Relaxed structures from a DFT study of interstitial C near the interface of SiO2 on 4H-SiC(11-20)

They can include metastable forms and reference structures, such as a clean host or a free molecule. Learned potentials proposed many of the starting structures, and made any amorphous part.

A periodic cell (C161H8O114Si212, charge -2), relaxed in HSE06:
495
Lattice="10.6618 10.0772 0 -10.6618 10.0772 0 0.455 0.5969 26.1351" pbc="T T T"
C 6.422 9.499 0.619
Si -7.878 10.219 0.638
C -7.846 12.146 0.601
C -2.588 12.136 0.552
C 2.834 12.129 0.649
C 8.102 12.18 0.55
Si 4.59 5.177 0.724
C -6.136 7.05 0.666
C 4.571 7.061 0.663
C -0.648 7.232 0.734
Si -4.339 7.599 0.693
Si 6.362 7.59 0.667
C -4.299 9.488 0.67
Si -2.553 10.233 0.681
Si 2.807 10.222 0.671
Si 8.116 10.275 0.731
Si 4.533 15.226 0.718
Si 1.017 2.64 0.781
C 0.92 4.531 0.782
C -4.35 4.575 0.839
Si -0.75 5.375 0.796
Si 1.129 7.772 0.77
C -9.597 9.499 0.77
C 1.105 9.605 0.785
Si -4.335 12.765 0.788
Si 6.324 12.785 0.796
C -4.306 14.642 0.824
C 0.984 14.647 0.844
Si -0.709 15.4 0.795
C -0.619 17.28 0.753
Si 1.028 12.763 0.86
Si 1.169 17.729 0.91
Si -1.643 2.727 2.148
Si -1.635 12.777 2.137
Si 0.119 0.164 2.236
C 3.68 4.554 2.242
C -3.397 7.09 2.241
C 7.274 7.092 2.238
Si 3.7 7.71 2.239
Si -1.612 7.77 2.232
C -7 9.609 2.21
C 3.692 9.608 2.234
C 9.011 9.646 2.246
C -1.63 9.651 2.217
Si -5.224 10.214 2.185
Si 5.45 10.21 2.177
Si 0.16 10.276 2.245
Si -6.97 12.745 2.194
Si 3.695 12.728 2.215
Si -1.616 17.833 2.244
C 0.116 2.05 2.273
C -1.64 4.613 2.281
Si -3.42 5.213 2.32
Si 1.902 5.195 2.269
C 1.947 7.067 2.311
Si -6.946 7.706 2.259
C -5.216 12.104 2.283
C 5.466 12.099 2.288
C 3.69 14.617 2.275
C -1.629 14.682 2.273
Si 1.929 15.249 2.33
Si -3.403 15.282 2.312
C 0.123 12.156 2.358
C 1.985 17.117 2.402
C -4.305 9.608 3.74
C 6.362 9.605 3.741
Si -2.527 10.263 3.744
C -7.875 12.134 3.75
C -2.532 12.157 3.734
C 8.136 12.157 3.735
Si 1.011 2.685 3.795
C -4.311 4.562 3.833
C 1.018 4.566 3.813
Si -0.752 5.217 3.806
Si 4.575 5.196 3.778
C -6.049 7.093 3.788
C -0.747 7.112 3.79
C 4.603 7.091 3.775
Si -4.28 7.726 3.77
Si 1.035 7.726 3.797
Si 6.372 7.721 3.766
C -9.64 9.608 3.78
C 1.024 9.609 3.807
Si -7.868 10.241 3.754
Si 2.796 10.237 3.764
Si 8.126 10.264 3.769
C 2.796 12.131 3.777
Si -4.311 12.749 3.788
Si 1.013 12.758 3.845
Si 6.353 12.75 3.797
C -4.314 14.642 3.82
Si -0.747 15.278 3.809
Si 4.583 15.27 3.794
C -0.745 17.184 3.795
Si 1.035 17.796 3.839
C 1.023 14.643 3.854
Si 0.131 0.169 5.313
C 0.128 2.059 5.332
Si -1.644 2.692 5.295
C -1.64 4.577 5.338
C 3.687 4.569 5.319
Si -3.415 5.206 5.341
Si 1.914 5.205 5.328
C -3.405 7.1 5.319
C 1.922 7.096 5.338
C 7.252 7.098 5.316
Si -6.96 7.722 5.312
Si -1.633 7.735 5.312
Si 3.697 7.719 5.304
C -6.972 9.611 5.298
C -1.649 9.624 5.305
C 3.691 9.607 5.311
C 9.015 9.62 5.311
Si -5.193 10.24 5.286
Si 0.134 10.24 5.324
Si 5.462 10.237 5.289
C -5.201 12.133 5.326
C 5.466 12.13 5.332
Si -6.978 12.757 5.292
Si -1.645 12.761 5.294
Si 3.687 12.755 5.306
C 3.691 14.648 5.335
C -1.644 14.652 5.338
Si -3.419 15.278 5.334
Si -1.639 17.805 5.318
C 0.127 12.132 5.37
Si 1.918 15.282 5.356
C 1.926 17.177 5.365
Si 4.579 5.203 6.849
C -6.072 7.099 6.849
C 4.586 7.097 6.843
Si -4.298 7.726 6.843
Si 6.359 7.723 6.842
C -4.31 9.614 6.838
C 6.353 9.612 6.839
Si -7.863 10.243 6.835
Si -2.533 10.248 6.835
Si 2.797 10.24 6.843
Si 8.127 10.247 6.842
C -7.868 12.137 6.837
C -2.538 12.141 6.845
C 8.128 12.141 6.844
Si 1.019 2.687 6.86
C -4.305 4.573 6.875
C 1.026 4.574 6.87
Si -0.748 5.211 6.858
C -0.745 7.105 6.856
Si 1.032 7.726 6.859
C -9.641 9.616 6.856
C 1.021 9.613 6.87
C 2.796 12.136 6.85
Si -4.313 12.76 6.854
Si 1.018 12.761 6.881
Si 6.351 12.761 6.859
C -4.309 14.65 6.87
C 1.025 14.651 6.889
Si -0.75 15.283 6.861
Si 4.583 15.281 6.859
C -0.746 17.181 6.859
Si 1.03 17.805 6.874
C 0.127 2.066 8.406
Si -1.648 2.69 8.382
C -1.638 4.578 8.393
C 3.691 4.572 8.39
Si -3.412 5.208 8.395
Si 1.918 5.207 8.397
C -3.407 7.103 8.383
C 1.923 7.101 8.397
C 7.253 7.102 8.382
Si -6.963 7.724 8.374
Si -1.633 7.73 8.382
Si 3.697 7.723 8.371
C -6.976 9.613 8.378
C -1.648 9.618 8.383
C 3.687 9.611 8.384
C 9.015 9.618 8.383
Si -5.2 10.245 8.373
Si 0.13 10.247 8.394
Si 5.461 10.243 8.376
C -5.204 12.139 8.396
C 0.125 12.141 8.422
C 5.46 12.139 8.4
Si -6.981 12.761 8.371
Si -1.649 12.765 8.383
Si 3.682 12.761 8.379
C -1.64 14.654 8.395
C 3.693 14.651 8.398
Si -3.415 15.284 8.392
Si 1.918 15.285 8.409
C 1.923 17.181 8.406
Si -1.636 17.805 8.385
Si 0.129 20.327 8.387
Si 1.014 2.691 9.944
C -4.299 4.576 9.936
C 1.031 4.578 9.94
Si -0.743 5.21 9.917
Si 4.586 5.204 9.92
C -6.067 7.098 9.9
C -0.736 7.105 9.919
C 4.594 7.097 9.898
Si -4.292 7.728 9.909
Si 1.035 7.73 9.925
Si 6.368 7.727 9.91
C -9.648 9.623 9.93
C -4.315 9.618 9.916
C 1.014 9.621 9.937
C 6.347 9.617 9.918
Si -7.87 10.243 9.91
Si -2.539 10.248 9.912
Si 2.791 10.242 9.916
Si 8.123 10.248 9.913
C -7.875 12.136 9.901
C -2.544 12.143 9.923
C 2.787 12.135 9.909
C 8.12 12.143 9.924
Si -4.318 12.764 9.933
Si 6.345 12.765 9.935
C -4.301 14.653 9.933
C 1.03 14.655 9.949
Si -0.744 15.286 9.918
Si 4.587 15.282 9.925
C -0.737 17.182 9.92
Si 1.034 17.808 9.93
Si 1.013 12.767 9.954
C -3.378 7.106 11.438
C 7.283 7.106 11.44
Si -6.955 7.715 11.423
Si 3.706 7.714 11.422
C -6.983 9.605 11.449
C -1.654 9.624 11.449
C 9.007 9.625 11.45
Si -5.219 10.254 11.446
Si 5.442 10.253 11.448
Si -6.994 12.759 11.427
Si 3.668 12.759 11.432
C 0.11 2.083 11.506
Si -1.659 2.693 11.457
C -1.626 4.581 11.452
C 3.697 4.564 11.458
Si -3.403 5.21 11.46
Si 1.932 5.212 11.469
C 1.932 7.105 11.456
Si -1.608 7.737 11.451
C 3.679 9.604 11.455
Si 0.121 10.259 11.47
C -5.219 12.146 11.477
C 5.444 12.145 11.479
C 0.11 12.159 11.513
Si -1.66 12.77 11.455
C 3.698 14.641 11.461
C -1.627 14.658 11.452
Si -3.404 15.286 11.459
Si 1.932 15.289 11.476
C 1.933 17.184 11.459
Si -1.609 17.815 11.453
Si 0.12 20.338 11.465
C -6.008 7.039 12.893
C 4.652 7.038 12.893
Si -4.275 7.743 12.944
Si 6.385 7.743 12.947
C -7.928 12.116 12.906
C 2.733 12.115 12.91
C -4.282 4.573 13.014
C 1.082 4.625 13.042
Si -0.71 5.234 12.961
Si 4.599 5.162 12.999
C -0.705 7.116 12.995
Si 1.076 7.747 13.003
C -4.356 9.634 12.978
C 0.999 9.622 13.003
C 6.304 9.633 12.981
Si -7.895 10.237 12.977
Si -2.578 10.23 12.976
Si 2.764 10.235 12.984
Si 8.082 10.23 12.978
C -2.581 12.127 12.983
C 8.083 12.127 12.99
Si -4.333 12.768 13.028
Si 6.329 12.767 13.03
C -4.283 14.651 13.013
C 1.082 14.703 13.048
Si 4.599 15.239 13
Si -0.71 15.313 12.961
C -0.705 17.195 12.997
Si 1.076 17.826 13.005
C 1 19.702 12.999
Si 1.017 2.728 13.05
Si 1.015 12.804 13.057
Si -1.683 2.737 14.434
Si -6.799 7.691 14.387
Si 3.858 7.689 14.386
Si -7.092 12.679 14.426
Si 3.569 12.679 14.428
Si -1.685 12.815 14.423
C -1.626 4.616 14.468
Si -3.377 5.308 14.488
C -3.399 7.167 14.49
C 2.078 7.213 14.523
C 7.261 7.168 14.498
Si -1.64 7.706 14.514
C -6.945 9.533 14.471
C 3.712 9.53 14.48
C -1.674 9.562 14.457
C 8.987 9.562 14.457
Si 0.035 10.221 14.5
Si 10.695 10.226 14.492
C -1.625 14.695 14.465
Si -3.377 15.384 14.488
C 2.08 17.294 14.526
Si -1.641 17.782 14.518
C 0.062 2.046 14.576
C 3.726 4.503 14.584
Si 1.995 5.333 14.586
Si -5.216 10.23 14.562
Si 5.442 10.228 14.566
C -5.306 12.127 14.556
C 0.058 12.12 14.579
C 5.356 12.126 14.556
C 3.725 14.581 14.583
Si 1.993 15.413 14.592
H -2.166 9.937 15.361
H 8.497 9.94 15.361
H -7.783 12.167 15.625
H 2.88 12.169 15.63
O -5.899 7.282 15.723
O 4.757 7.275 15.721
O -4.232 5.016 15.848
O 0.962 5.068 15.811
O -0.962 6.928 15.837
O -7.603 9.498 15.777
O -4.461 9.478 15.814
O 0.562 9.469 15.848
O 3.057 9.481 15.788
O 6.197 9.477 15.818
O 5.48 12.775 15.849
O -4.23 15.09 15.847
O 0.96 15.149 15.818
O -0.965 17.002 15.841
O 0.562 19.559 15.843
Si -0.644 5.322 15.899
O -2.213 12.424 15.938
O -5.189 12.773 15.854
Si -0.647 15.394 15.903
Si 1.787 18.507 15.945
O 0.348 2.445 15.959
Si -4.363 7.834 15.96
Si 6.288 7.833 15.967
Si 1.783 8.412 15.955
O 8.471 12.422 15.96
O 0.329 12.523 15.962
Si -5.671 14.361 15.987
Si 4.99 14.361 15.983
Si -0.953 2.817 16.927
Si -0.984 12.884 16.921
O -1.049 4.433 17.201
O -1.064 14.502 17.199
O 1.655 7.615 17.34
O 1.665 17.736 17.341
O 4.375 4.607 17.428
O -3.711 7.51 17.409
O 6.907 7.516 17.432
O 4.358 14.677 17.417
O -0.917 2.083 18.326
O -0.998 12.12 18.298
Si 1.713 7.788 18.947
Si -3.501 8.142 18.904
Si 7.115 8.136 18.931
Si 1.701 17.936 18.941
O -2.075 8.915 18.964
O 8.561 8.876 18.995
Si -6.134 14.357 18.997
Si 4.551 14.356 18.985
O -4.823 9.053 19.114
O 3.284 8.05 19.211
O -7.39 8.108 19.234
O 5.812 9.076 19.163
O 0.595 8.885 19.345
O 4.209 12.824 19.266
O -6.809 12.947 19.288
O 0.581 19.05 19.318
O -4.581 14.305 19.389
O 6.097 14.53 19.391
O -6.887 10.492 19.619
O 3.617 10.434 19.667
O 1.402 6.458 19.826
O 3.627 15.329 19.849
O 1.36 16.619 19.805
Si -1.349 2.149 19.881
O 3.77 5.372 19.885
Si 4.357 9.047 19.876
Si -6.252 9.058 19.86
Si -1.312 12.207 19.883
Si -0.847 9.224 20.005
O 7.766 12.614 20.027
Si -0.866 19.313 20.004
O -3.47 7.095 20.118
O 7.148 7.064 20.127
O 1.814 12.348 20.117
O -2.868 12.514 20.13
Si 3.341 11.888 20.239
O 1.67 1.923 20.299
Si -7.39 11.836 20.274
O -0.914 10.764 20.435
O 9.612 10.766 20.448
O -0.474 13.35 20.618
Si 6.875 13.814 20.621
O -0.494 3.216 20.733
Si -3.785 13.712 20.672
Si 2.476 5.706 20.79
Si 2.406 15.835 20.776
Si 0.983 2.97 21.322
O -2.91 4.889 21.309
Si 0.995 13.163 21.275
O -2.966 14.929 21.324
O 1.778 4.374 21.359
O -1.005 8.419 21.377
O 4.564 8.645 21.42
O -6.047 8.685 21.411
O -0.924 18.521 21.398
O 1.632 14.633 21.459
Si -3.511 6.359 21.559
Si -3.51 16.418 21.578
O 5.873 13.305 21.749
O -6.964 11.891 21.82
O 3.765 11.911 21.79
O -4.794 13.185 21.786
O 3.011 6.603 22.029
O 3.009 16.769 21.953
O -5.039 6.367 22.107
O 5.643 6.363 22.165
Si -6.259 7.398 22.37
Si 4.397 7.372 22.401
O 1.068 12.339 22.603
O -2.604 6.991 22.716
Si -5.667 12.214 22.719
Si 5.038 12.299 22.684
O -2.55 17.085 22.689
O 0.994 2.323 22.809
Si -1.747 8.354 22.811
Si -1.67 18.429 22.824
O 5.929 11 22.988
O -2.797 9.546 23.069
O -4.904 10.87 23.097
O 8 9.572 23.153
O -6.281 7.878 23.907
O 4.434 7.901 23.916
Si 7.203 10.736 23.944
O -0.642 8.238 23.962
Si -3.57 10.618 24.018
O -2.85 12.053 24.025
O 8.098 12.091 23.965
O -6.135 12.986 24.046
O -0.637 13.32 23.977
O -0.533 18.347 23.978
O -0.626 3.773 24.086
O 4.647 12.99 24.072
Si 0.852 3.14 24.194
Si 0.872 12.589 24.252
O 2.221 4.016 24.367
O 2.196 13.684 24.4
O -2.984 14.582 24.449
O -3.08 4.539 24.468
O 1.241 10.955 24.53
Si -2.019 3.298 24.786
Si -2.022 13.233 24.759
Si 3.64 3.657 25.144
Si 3.619 13.625 25.148
Si -6.719 8.335 25.388
Si 3.985 8.357 25.394
Si -0.459 9.016 25.384
O -1.823 9.985 25.415
O 6.502 10.454 25.399
Si -0.363 19.035 25.426
Si -2.913 5.772 25.538
O -3.256 7.38 25.493
O 7.508 7.353 25.504
O -6.856 9.966 25.49
O 3.929 9.984 25.543
O 9.151 10.095 25.55
O -4.327 10.357 25.469
Si -2.822 15.798 25.526
O 4.323 5.078 25.55
C 0.834 10.183 25.613
O 4.249 15.105 25.562
O 0.957 20.017 25.562
O 0.761 2.444 25.654
O -1.309 5.621 25.719
O 2.505 7.744 25.68
O -1.204 15.649 25.67
O 2.457 17.803 25.723
H -4.683 12.944 25.773
H 6.02 12.924 25.771
O 0.516 12.757 25.909
H 1.898 5.532 26.047
H 1.961 15.586 26.083
